* W3Re (Pm-3n): PBEsol a 4.992 angstrom, crystallographic density D_x 19.69 g/cm³, mean NN distance 2.570 angstrom; vs experiment: W3Re (A15, Pm-3n): a = 5.018 Å (film)
* AgCuCl2 (P3m1), +2.4% biaxial strain in the (0001) plane: GFN1-xTB (tight binding) strain energy E_s 4.203 meV/atom, average in-plane normal stress (+ tensile, − compressive) 1.220 GPa
* TaNbO5 (P2/m): MACE-MPA-0 (machine-learned potential) atomic volume 14.4 Å3/atom
* TiSnS4 (P2/m): rVV10 lowest zone-center optical phonon frequency (negative if imaginary) -107.6 cm⁻¹
* Ru2CTe (Pmn21), +1.6% biaxial strain in the (001) plane, other dimensions held: PBE calculated E_gap 0.00 eV
* AgBiPCl (Pmn21), -1.5% uniaxial strain along [100]: PBE+D3(BJ) strain energy E_s 0.917 meV/atom, applied uniaxial stress (σ > 0 for tension) -0.844 GPa
* BaCuGaP2 (I-4m2), +3.38% shear strain between [100] and [001]: PBE calculated E_gap 0.00 eV
* HFeO2 (Pmn2_1): TPSS (remark: doubtful: it includes the strain energy of another functional's geometry) enthalpy of formation -1.09 eV per atom; vs experiment: Fe2O3(H2O) (phase not stated): formation enthalpy -267.2 kcal/mol (298 K)